Calculated properties

| Compound | Space group | Theory | Remark | Result |
|---|---|---|---|---|
| Cr₃Al | Fm3̄m | WC | doubtful | magnetic moment 0.74 μB/atom |
| AgHg₂InTe₃Se | Cm | r2SCAN | - | mean distance from Se to its 4 nearest neighbours 2.680 Å; mean distance from Te to its 4 nearest neighbours 2.822 Å |